LaYGa₂O₆ (space group P-3m1, #164)
functional: SevenNet-0 (machine-learned potential)
bulk modulus B0: 152 GPa

SiC (space group P6₃mc, #186), biaxially strained by +0.8% in the (0001) plane
functional: HSE06@PBE
theoretical direct gap Eg,dir: 4.122 eV
experimental value: unstrained SiC (3C, F-43m): smallest direct gap = 6.0 eV (298 K)

Na3As-type Na₃Sb, biaxially strained by +0.75% in the (0001) plane
functional: r2SCAN meta-GGA
electron effective mass: 0.12 m_e

MnFeNi2P2 (space group Pmn21), +2% biaxial strain in the (001) plane, other dimensions held
functional: DFT (PBEsol)
average distance from each atom to its closest neighbor: 2.197 Å
shortest Mn–neighbor distance in the first coordination shell: 2.257 Å
maximum distance from Mn to its first-shell neighbors: 2.393 Å